crystal; space group; case; functional; remark; result
Mg16PSe15; Imm2, No. 44; -; PBEsol+SOC; -; "largest atomic spin magnetic moment 0.294 μB; magnitude of the largest atomic orbital magnetic moment 0.001 μB"
TaFeTe2; P3m1, No. 156; 2D form, 1 layer; HSE06+D3(BJ); doubtful: the cells may be in different spin or electronic states, so their differences needn't come from the stated change; largest atomic spin magnetic moment 2.213 μB
Hf2WTiO8; Pm, No. 6; -; HISS; -; largest atomic spin magnetic moment 0.727 μB
TlFeBr4; Pnna; (001) surface, 10.1 Å film; GGA-PBEsol; not the ground state; largest atomic spin magnetic moment 3.640 μB